Computed values

With r2SCAN meta-GGA, we obtain for SiO2 (space group P4_12_12, tetragonal) (α-cristobalite structure, tension along [110] under uniaxial stress) (remark: the structure may change to another form before the highest stress; past the first instability in r2SCAN) a transverse strain (along [001], at 22.5% tensile strain) of 0.6 %, a transverse strain (along [001], at 25% tensile strain) of -0.2 %, a transverse strain (along [001], at 27.5% tensile strain) of -0.9 %, a transverse strain (along [001], at 30% tensile strain) of -1.6 %, a transverse strain (along [001], at 32.5% tensile strain) of -2.3 % and a transverse strain (along [001], at 35% tensile strain) of -2.8 %.

Calculations on B on Si's site with added H near the interface of pseudomorphic Si0.75Ge0.25 on Si(001) (0.7 Å into the Si from interface 1) with HSE06 hybrid DFT (remark: one site in one model; shallow levels aren't counted) yield a stable charge across the gap of Si0.75Ge0.25 of 0.00 e.

Calculations on a ferroelectric Pca2_1 Hf0.5Zr0.5O2(111) film sandwiched between Ru(0001) electrodes under short-circuit conditions (6 cation planes thick, ordered alloy, hcp Ru strained to fit the film, abrupt single-domain model, polarization relative to cubic fluorite, Ta replacing the metal in the top electrode's first plane, P pointing away from the top interface) with PBEsol with a finer k-mesh on r²SCAN+rVV10 geometries (remark: the same calculation in HSE06 missed its lab check; an electrode reconstructed) yield an electron barrier (interface that the polarization points away from) of 1.04 eV, an electron barrier (interface that the polarization points toward) of 1.74 eV, a hole barrier (interface that the polarization points away from) of 2.97 eV and a hole barrier (interface that the polarization points toward) of 2.27 eV.

With optB86b-vdW, we obtain for monolayer boron phosphide on a polar monolayer of CuInP2Se6 (2×2 on 1×1 cells, the polar layer strained to fit, as the polar layer's dipole switches from away from boron phosphide to toward it) (remark: not checked against measurements) a change in the electrostatic potential step (vacuum above minus below) of 0.623 V, a change in the valence band offset (boron phosphide's edge minus the polar layer's) of -0.264 eV, a change in the conduction band offset (boron phosphide's edge minus the polar layer's) of -0.407 eV and a change in the mean electrostatic potential at boron phosphide's atoms relative to the polar layer's of 0.298 V.

Calculations on Pd in place of one Ni atom 3.3 Å below the Ni/Si-terminated NiSi(010) surface (axes b < a < c) with r²SCAN+rVV10 on rescaled rev-vdW-DF2 geometries (remark: the same calculation in rev-vdW-DF2 missed its lab check on pure metals) yield a substitution energy (Pd taken from solid Pd, Ni returned to ferromagnetic solid Ni) of 0.24 eV and a segregation energy (from the like site 5.0 Å deep, negative if this site is favored) of -0.01 eV.

With optB88-vdW//rev-vdW-DF2, we obtain for H transfer from adsorbed N2H4 to the surface, leaving adsorbed NH2NH, on Ir(211) already bearing 1.6 MeCp ligands per square nanometer (in-plane cell area 1.82 nm²) (remark: not checked against measurements) a reaction energy (each species adsorbed separately) of -0.66 eV.

With DD-PBE0, we obtain for a single F-for-O substitution in an amorphous oxide with cation composition In:Ga:Zn = 2:1:3 (O site, originally CN = 3 with r(O–Zn) = 1.88, 1.92 Å and r(O–In) = 2.04 Å) (remark: a learned potential made the glass; not checked against measurements; one site in one model; includes a lasting rearrangement of the glass) a Fermi level, counted upwards from the conduction band minimum, at which the ion takes two electrons and parts into a neutral O vacancy and a distant ion (charge +1) of 0.40 eV.

With harmonic transition-state theory on optB88-vdW//rev-vdW-DF2, we obtain for SiH3N(CH3)2* → SiH2N(CH3)2* + H* on Co/Si-terminated CoSi2(110) (remark: the same calculation in rev-vdW-DF2 missed its lab check on barriers; an adsorbed state has a lower form, perhaps behind a barrier; it probably has a faster way to split; DFT didn't follow the whole path) a log10 of the forward rate constant in s⁻¹ (200 °C) of 11.4, a log10 of the forward rate constant in s⁻¹ (300 °C) of 11.5 and a log10 of the forward rate constant in s⁻¹ (400 °C) of 11.6.

With r2SCAN meta-GGA, we obtain for an O atom (bonded to 2 In and 2 Zn; 3.39 Å from the defect) at an O vacancy with one H 3.1 Å away (charge -1; as H on metal; the missing O was bonded to 1 In, 2 Ga and 1 Zn; the metals nearest to the vacant site are Zn at 1.6 Å, In at 2.0 Å, Ga at 2.3 Å, In at 3.2 Å and Ga at 3.4 Å) in low-density amorphous InGaZnO4 (5.24 g/cm³) (remark: not checked against measurements; a learned potential made the glass; it may ionize in a larger cell; metals trap two of the electrons, and in HSE06 such forms are almost never as stable as charge +1; without the cell's charged background, about 0.2 eV higher per unit of positive charge; with the core hole its sign may differ) an initial-state O 1s binding-energy shift (relative to its element's mean in the defect-free film) of -0.39 eV and an initial-state O 1s binding-energy shift (relative to the same atom without the defect) of -0.09 eV.

With r2SCAN meta-GGA, we obtain for In at the Σ9 symmetric tilt grain boundary with [1-10] tilt axis and (114) habit plane in fcc Cu (Cu substitutional site, 1.0 Å off the boundary plane, 1 solute/1.08 nm²) (remark: this method missed its lab check) a segregation energy from a substitutional site in bulk Cu (negative if bound) of -0.11 eV.

Calculations on a Ga atom (neighbours O at 1.84, 1.86, 1.87 and 1.94 Å; nearest metal Ga at 2.97 Å; 2.35 Å from the defect) at interstitial H (charge +1; as a hydroxyl; nearest metals Ga at 2.3 Å, Ga at 2.8 Å, Ga at 2.9 Å, Zn at 2.9 Å and Ga at 3.1 Å) in amorphous Ga-Zn oxide (Ga:Zn = 5:1) with r²SCAN ΔSCF (remark: not checked against measurements; a learned potential made the glass; without the cell's charged background, about 0.2 eV higher per unit of positive charge) yield a core-level Ga 2p binding-energy shift (relative to its element's mean in the defect-free film) of 0.45 eV.

Calculations on an O atom (bonded to 1 In, 1 Ga and 1 Zn; 2.84 Å from the defect) at an O vacancy with one H 3.4 Å away (charge -1; as H on metal; the missing O was bonded to 2 In, 1 Ga and 1 Zn; the metals nearest to the vacant site are In at 1.5 Å, In at 1.8 Å, In at 2.6 Å, In at 2.8 Å and Ga at 3.4 Å) in amorphous In-Ga-Zn oxide (In:Ga:Zn = 2:3:1) with HSE06 on r²SCAN geometries (remark: such values missed their lab check; a learned potential made the glass; metals trap two of the electrons, and in HSE06 such forms are almost never as stable as charge +1) yield a quadrupole coupling C_Q of ¹⁷O of 5.40 MHz.

With ωB97X-D3(BJ), we obtain for gaseous Hf(C2H5)I3 a dipole moment of 2.38 D.

With HISS, we obtain for Y replacing Ti (Y_Ti) in anatase (TiO2) (overall spin moment 2 μB when the defect charge is +1, 1 μB when it is 0) (remark: the same atoms are lower as another defect; such values missed their lab check) a relaxation energy (charge +1, from the geometry of charge 0) of 1.65 eV, a Huang Rhys factor (charge +1, from the geometry of charge 0) of 40, an effective phonon energy (charge +1, along the +1/0 configuration coordinate) of 37 meV, a relaxation energy (charge 0, from the geometry of charge +1) of 1.71 eV, a Huang Rhys factor (charge 0, from the geometry of charge +1) of 39 and an effective phonon energy (charge 0, along the +1/0 configuration coordinate) of 40 meV.

With HSE06 hybrid DFT, we obtain for N on O's site next to Y on Zr's site in HfZrO4 (space group Pc) (polar orthorhombic phase, Hf and Zr in alternate (001) planes, charge +1, spin 1/2, on the O site with 2 Hf and 1 Zr at a mean 2.11 Å, about C1 symmetry, nucleus: N with 1 O at 1.36 Å, 2 Hf at 2.16 to 2.23 Å and 1 Y at 2.62 Å, part of the defect and with the most spin) a net p spin on the atom (in its PAW sphere) of 0.444 electrons.

With r²SCAN ΔSCF on HSE06 geometries, we obtain for an O atom (bonded to 1 Si at 1.60 Å and 1 Hf at 2.00 Å with an angle of 129°; 8.1 Å from the defect's centre; 0.9 Å into the amorphous SiO2 from the other interface) at interstitial H (charge -1; 4.7 Å into the amorphous SiO2 from the interface) in a stack of monoclinic HfO2(001) on amorphous SiO2 (remark: atoms' shifts narrowly missed their lab check; one small model of the interface; includes this model's interface dipole) a core-level O 1s binding-energy shift (relative to the mean line inside the monoclinic HfO2 without the defect) of -0.08 eV.